Computed values

compound & system & method & remark & ε(+1/0) − E$_{VBM}$ at ΔV/V = +1.5% (hydrostatic) [eV] & CTL (+1/0) referenced to the valence band edge, +2% in-plane biaxial strain on (001) [eV] & (+1/0) charge transition level above the VBM at -1% strain under uniaxial stress along [100], most favorable defect orientation [eV] & (+1/0) charge transition level above the VBM at +1% strain under uniaxial stress along [100], most favorable defect orientation [eV] \\
\hline
hafnon (hafnium(IV) silicate) & titanium dopant on a hafnium site next to antisite silicon on the hafnium sublattice (TiHf–SiHf), energetically preferred configuration in each charge state & HSE06 & the supercell may bias an open shell's anisotropy; not checked against measurements & 0.788 & 0.807 & 0.812 & 0.774 \\